DFT results

rev-vdW-DF2 gives CHOH adsorbed on Ir(111) precovered with 7.8 CH per nm² (1.03 nm² cell) a shortest C-Ir distance (adsorbate C, surface Ir) of 1.90 Å, a r(C–H) within the adsorbate of 1.10 Å, a r(C–O) within the adsorbate of 1.32 Å and a r(O–H) within the adsorbate of 1.01 Å.